Q: What does r2SCAN give for Ga4LiPt2 in No. 123?
A: The energy of formation is -0.66 eV/atom.

Task: estimate the r2SCAN result for Au2Mn2Ti in No. 139.
Answer: density 11.22 g/cm³, energy above competing phases 57 meV/atom, cohesive energy 3.94 eV/atom and states at Fermi level 0.54 per eV per atom

Task: estimate the r2SCAN result for F6RhSr in No. 148 (remark: the magnetic order is undecided).
Answer: net moment 0.12 μB/atom

Q: What does r2SCAN+U, with Eu²⁺ and U = 5 eV give for EuF6Si in No. 148?
A: The position of the lowest empty 4f level by r2SCAN+U is 15.1 eV and the position of the highest filled 4f level by r2SCAN+U is 4.1 eV.